Computed values

According to scalar-relativistic Hartree-Fock, a free pair of neutral boron and strontium atoms (ΔE = E_pair − ΣE_atom, lowest electronic state identified) (remark: not checked against measurements) has an interatomic potential energy U(r) at r = 0.9 Å of 71.61 eV, an interatomic potential energy U(r) at r = 1 Å of 46.53 eV, an interatomic potential energy U(r) at r = 1.1 Å of 30.74 eV, an interatomic potential energy U(r) at r = 1.2 Å of 20.91 eV, an interatomic potential energy U(r) at r = 1.3 Å of 14.78 eV and an interatomic potential energy U(r) at r = 1.4 Å of 10.86 eV. At the r2SCAN meta-GGA level, substitutional lead in germanium (Ge) shows a lead Bader net charge at a total defect charge of 0 of 0.10 e. According to r2SCAN+rVV10 with HSE06 band edges, carbon replacing selenium in Ge₄Se₃S (P-1) (ordered alloy, 2i site 3-fold coordinated by Ge, average bond length 2.57 Å, elemental reservoirs) (remark: not checked against measurements) has a ΔH_f (E_F = E_VBM + E_g/2) of 3.14 eV and an equilibrium charge state for a mid-gap Fermi level of -2 e. According to r2SCAN+rVV10, Sb substituting for S in free-standing monolayer 1T-SnS₂ (remark: not checked against measurements) has an E_f (q = 0) vs. solid Sb and α-S of 2.41 eV. At the r2SCAN+rVV10 + transition-state theory with a kT/h prefactor level, a Si dangling bond (backed by three O) near the interface of nitrided SiO2 on Si0.75Ge0.25(110) strained to Si (6.1 Å into the amorphous SiO2 from interface 1, total charge 0, reaction: Si• + H2 → Si-H + H) (remark: one path at one site in one model; the same calculation in HSE06 missed its lab check) shows a log10(k_f/s⁻¹) with zero-point energy correction at 125 °C of 8.6 and a log10(k_f/s⁻¹) with zero-point energy correction at 400 °C of 10.6. At the r2SCAN + SOC + Boltzmann transport with a constant mean free path level, A15 V₃Ir (after r2SCAN structural relaxation) (remark: the same calculation in r2SCAN missed its lab check; the mean Hall coefficient's sign depends on the scattering that is assumed) shows a low-field Hall coefficient R_0 at T = 295 K of -0.457 ×10⁻¹⁰ m³/C. According to r2SCAN on HSE06 geometries, an interstitial ruthenium atom in monoclinic hafnium oxide (P2₁/c) (spin-1/2 center with charge -1 and roughly C1 symmetry) (remark: this charge is never the stable one) has a combined contribution of all hafnium atoms to the net spin magnetisation of -0.01 electrons, a combined contribution of all oxygen atoms to the net spin magnetisation of 0.18 electrons and a combined contribution of all ruthenium atoms to the net spin magnetisation of 0.83 electrons. At the r2SCAN on r2SCAN+rVV10 geometries level, a surface O atom (bonded to 3 Ti; 0.1 Å below the adsorbate-free surface's top heavy atom) beside reacted atomic H (turned into H2 (with H from the slab, with no bond to the surface)) on TiN(111) with a mixed O/OH termination (O:OH = 2:1) filling all sites of the next N layer (θ = 1.08 nm⁻²) (remark: an idealized termination; other products may be lower) shows a net Bader charge of the oxygen atom in the ground state of -1.19 e and a QTAIM charge of O in the presence of the core hole, including the hole's charge of -0.79 e. According to r2SCAN meta-GGA, an O atom (bonded to 4 In at 2.15 to 2.37 Å) in amorphous In₂O₃ (quenched structure 4, no defects) (remark: such values missed their lab check; a learned potential made the glass) has a ¹⁷O quadrupole coupling constant (C_Q) of -1.64 MHz and an EFG asymmetry parameter η of 0.86. According to transition-state theory on RPBE//r2SCAN+rVV10, the etch step (*O)2SiF2 + ClF3(g) → (*O)SiF3 + *OClF2 (ClF3 breaking the Si-O back bond; once the site has reacted with 1 HF) on fluorine-covered α-cristobalite SiO₂(101) at 4.9 F atoms/nm² (cell area 1.63 nm²) (remark: r2SCAN+rVV10 missed its lab check on barriers; a lower path may exist) has a log10 of the reaction rate per free site in s⁻¹ from the gas phase at 1 Torr and 25 °C of -24.4, a log10 of the reaction rate per free site in s⁻¹ from the gas phase at 1 Torr and 250 °C of -13.8 and a log10 of the reaction rate per free site in s⁻¹ from the gas phase at 1 Torr and 600 °C of -8.0. At the DFT-LDA level, the polar Pca2₁ phase of ZrO₂ with 3.12 cat.% Ca and compensating vacancies on 1.56% of O sites ((111) layer under equibiaxial strain of 0%, one Zr₃₁CaO₆₃ special quasi-random cell, domain-wall-free polarization reversal through the tetragonal phase) (remark: not checked against measurements) shows a ΔE_sw (switching barrier) of 28.4 meV per formula unit, an energy of the switched state relative to the initial state, with the dopant sites unchanged of 13.3 meV per formula unit and a P_sp (half the switching charge along c) of 50.9 μC cm⁻². According to r2SCAN meta-GGA, Hᵢ migration in nickel monoaluminide (NiAl) (Pm-3m) (remark: not checked against measurements) has a migration energy for three-dimensional diffusion excluding zero-point energy of 0.55 eV and a ZPE-corrected migration barrier for 3D diffusion of 0.55 eV. According to optB88-vdW//r2SCAN+rVV10, MoO2Cl2 adsorbed on a full inhibitor layer of acetylacetone (enol) (bound by Hacac + OH* → C5H7O2* + H2O; 3.6 per nm²) on a-Al₂O₃ with a surface OH coverage of 7.2 per nm² (surface cell area 1.11 nm²) (remark: not checked against measurements; one patch of a glass that a learned potential made; the slab has a lower form) has an adsorption energy of the intact molecule, negative when bound of -0.53 eV. At the ωB97M-V//ωB97X-D3(BJ) level, the gas-phase dissociation ZnF(acac)⁻ → Zn(acac) + F⁻ (acac: acetylacetonato) (remark: not checked against measurements) shows an energy of dissociation at 0 K of 2.49 eV. At the rev-vdW-DF2 level, WCl6 adsorbed on Si-terminated tetragonal WSi2(112) (remark: this method missed its lab check on binding energies; some starts fell apart, so it may be short-lived) shows a Gibbs adsorption energy within the harmonic approximation at 200 °C and 10 Pa of -1.05 eV, a Gibbs adsorption energy within the harmonic approximation at 300 °C and 10 Pa of -0.82 eV and a Gibbs adsorption energy within the harmonic approximation at 400 °C and 10 Pa of -0.58 eV. According to r2SCAN meta-GGA, S on the Ni site at the (110) twin boundary in MnP-type NiSi (ground-state solute position, one solute per 0.68 nm² of boundary) has a r_min(S–Ni) measured from the solute of 2.25 Å, a r_min(S–Si) measured from the solute of 2.25 Å, a Bader charge of the S solute of -1.41 e and a V_Vor(S solute) of 13.1 Å³. According to rev-vdW-DF2, the reaction Si3H8* → SiH3SiH2* + SiH3* on Ru/Si-terminated CsCl-type RuSi(110) (remark: this method missed its lab check; an adsorbate has partly split; the barrier may be too low, as DFT didn't follow the whole path; it probably has a faster way to split) has an E_a from the adsorbed reactant of 1.17 eV. According to r2SCAN meta-GGA, ZrO₂ (polar orthorhombic, No. 29) doped with La and Ta on 12.5% and 12.5% of the cation sites respectively (zero external stress, one special quasi-random Zr₂₄La₄Ta₄O₆₄ cell, domain-wall-free switching with interchange of the spacer and polar layers) (remark: the same calculation in r2SCAN+rVV10 missed its lab check; the polar phase is strongly distorted; real films switch at far lower fields) has an intrinsic coercive field from the maximum slope of the switching path, forward of 3.4 MV/cm and an E_c,int from the path's maximum slope, backward direction of 4.1 MV/cm. According to DFT (PBEsol), a 5-atom Ir cluster on Cu(100) (unreacted with the surface) (remark: the same calculation in r2SCAN+rVV10 missed its lab check; a larger cell may hold a lower, longer shape) has an energy of the heaped or upright form less the flat-lying form of 0.58 eV. At the r2SCAN meta-GGA level, an O atom (bonded to 2 In and 1 Zn; 2.61 Å from the defect) at interstitial H (charge +1; as a hydroxyl; nearest metals In at 2.5 Å, In at 2.7 Å, In at 2.7 Å, Zn at 2.8 Å and Zn at 3.0 Å) in amorphous In-Ga-Zn oxide (In:Ga:Zn = 5:1:6) (remark: such values missed their lab check; a learned potential made the glass) shows a ¹⁷O quadrupole coupling constant (C_Q) of 4.27 MHz and an EFG asymmetry parameter η of 0.45. According to HSE06-D3(BJ)//r2SCAN+rVV10, the reaction N-H* + Ru(PhEt)(Et-chd) → N-Ru(Et-chd)(PhEt·H)* (Ru(PhEt)(Et-chd) = (1-ethyl-1,4-cyclohexadiene)(ethylbenzene)ruthenium) at a full inhibitor layer of acetic acid (bound by AcOH + NH2* → C2H3O2* + NH3; 4.3 per nm²) on amorphous Si₃N₄, surface groups: 4.3 NH₂/nm² + 4.3 NH/nm² (surface cell area 1.16 nm²) (remark: not checked against measurements; its edge-sharing tetrahedra may be unusually reactive; one patch of a glass that a learned potential made; the slab has a lower form) has a transition-state level, with the zero of energy at the separated reactants of 2.61 eV, a transition-state destabilization by the inhibitor (positive if raised), inhibited minus uninhibited surface at their respective best sites of 1.64 eV and a final-state energy with products adsorbed, relative to reactants at infinite separation of 2.16 eV. At the r2SCAN meta-GGA level, copper replacing hafnium in HZO (HfZrO₄) (Pc) (total magnetic moment 1 μB for q = -2 and 0 μB for q = -3) (remark: such values missed their lab check) shows an E_rel (q = -2, from the q = -3 geometry) of 1.42 eV and an E_rel (q = -3, from the q = -2 geometry) of 0.91 eV. According to rev-vdW-DF2//r2SCAN+rVV10, the reaction Al* + F* + SiH4(g) → AlH* + SiH3F(g) at a top Al atom (originally bonded to 4 F and 2 O) on amorphous AlOF (in a rebuilt form of the surface, 1.39 nm² cell) (remark: not checked against measurements; one site of one small amorphous model) has a ΔE_uptake of the ligand of 0.76 eV. At the HSE06 hybrid DFT level, antimony replacing aluminum in zinc-blende aluminum phosphide (F-43m) (atoms exchanged with reservoirs of the pure elements) (remark: not checked against measurements) shows a ΔH_f (E_F = E_VBM + E_g/2) of 2.88 eV, an equilibrium charge state for a mid-gap Fermi level of 2 e, a formation energy in the +2 charge state with the Fermi level at the valence band maximum of 0.60 eV, a formation energy in the +1 charge state with the Fermi level at the valence band maximum of 1.87 eV and a formation energy in the 0 charge state with the Fermi level at the valence band maximum of 3.55 eV. According to LAK on r2SCAN geometries, a Ga atom (bonded to 5 O; 2.51 Å from the defect) at an O vacancy holding two H (charge +2; as one H on metal and a hydroxyl; the missing O was bonded to 2 In and 1 Zn; nearest metals In at 2.0 Å, In at 2.3 Å, Zn at 2.7 Å, Ga at 3.4 Å and Ga at 3.6 Å) in amorphous InGaZnO₄ (remark: such values missed their lab check; a learned potential made the glass; the structure isn't a minimum in HSE06) has a ⁷¹Ga quadrupolar coupling constant C_Q of 8.8 MHz. At the CCSD(T)//ωB97X-D3(BJ) level, the ligand redistribution NbCl₅(g) + SiH₂I₂(g) → NbCl₄I(g) + SiH₂ClI(g) (remark: not checked against measurements) shows a H(products) − H(reactants) at 298 K of -11.8 kJ mol⁻¹. At the binary-encounter-Bethe (BEB) theory on Hartree-Fock orbitals with an ωB97M-V threshold level, gaseous Co(PF3)3 (name: tris(trifluorophosphine)cobalt) (remark: not checked against measurements; Hartree-Fock's electronic state may differ from DFT's) shows a total electron-impact ionization cross section at 10 eV of 0.237 Å², a total electron-impact ionization cross section at 12 eV of 0.495 Å², a total electron-impact ionization cross section at 15 eV of 0.979 Å², a total electron-impact ionization cross section at 20 eV of 2.24 Å², a total electron-impact ionization cross section at 30 eV of 7.13 Å² and a total electron-impact ionization cross section at 50 eV of 13.1 Å². According to rev-vdW-DF2 on r2SCAN+rVV10 geometries, the reaction Si-H + HF → Si-F + H2 of one molecule with one Si-H bond in hydrogenated amorphous silicon nitride (SiN:H) with 20% H (modelled as Si44N62H26) (at one 1.48 Å bond picked for a low transition state, with the attacked Si bonded to H at 1.48, N at 1.69, N at 1.72 and N at 1.78 Å, and the leaving H to 1 Si) (remark: barely checked against measurements; the glass is a bond-switching model; other bonds change too; probably about 0.2 eV too low, to judge by coupled cluster on molecules) has a transition state energy E_TS (referenced to the free gas and pristine glass) of 0.54 eV and an activation energy E_a from the lowest-energy pre-reaction state at the bond of 1.37 eV. At the r2SCAN+rVV10 level, polar orthorhombic (Pca21) HfO2 with Ce on 6.25% of the cation sites ((111) film at +1% biaxial strain, one quasi-random Hf30Ce2O64 cell) (remark: not checked against measurements) shows an a of 5.273 Å, a unit-cell edge b of 5.070 Å and a lattice constant c of 5.092 Å. According to r2SCAN+rVV10, H2O adsorbed on Ru(0001), with a quarter layer of O in hcp hollows (2×2) (coverage 0.99 per nm², intact) has a surface preparation energy (distortion to the adsorption geometry) of 0.04 eV, a molecular deformation energy on adsorption of 0.01 eV, an interaction energy of the deformed adsorbate and surface of -1.06 eV, an E_c^nl contribution to E_ads of -0.17 eV, a ΔZPE_ads of 0.10 eV and a harmonic wavenumber of the highest-frequency adsorbate mode of 3752 1/cm. At the harmonic transition-state theory on rev-vdW-DF2 level, H elimination from cyclo[CH₂CH₂CH₂CH₂CHCH]* to give cyclo[CH₂CH₂CH₂CHCHCH]* + H* on the Si-terminated (112) face of tetragonal MoSi₂ (remark: this method missed its lab check on barriers) shows a log10 of the forward rate constant in s⁻¹ at 200 °C of 6.7, a log10 of the forward rate constant in s⁻¹ at 300 °C of 8.0, a log10 of the forward rate constant in s⁻¹ at 400 °C of 8.8, a log10 of the reverse rate coefficient in s⁻¹ per surface site at 300 °C, for unit coverages of the reacting species of 5.8 and a log10 γ at 300 °C, γ = reaction probability per gas-surface collision of -0.1. At the scalar-relativistic r2SCAN level, a free pair of neutral magnesium and gold atoms (sign convention: + for a positive Au end, state: lowest found) shows a dipole moment at a separation of 1.2 Å of -0.59 D, a dipole moment at a separation of 1.3 Å of -0.90 D, a dipole moment at a separation of 1.4 Å of -0.80 D, a dipole moment at a separation of 1.5 Å of -0.70 D, a dipole moment at a separation of 1.6 Å of -0.66 D and a dipole moment at a separation of 1.8 Å of -0.78 D.